Within r2SCAN+D4, Bi(OH)2F (space group P21/m) is found to have a formation enthalpy of -1.48 eV atom⁻¹.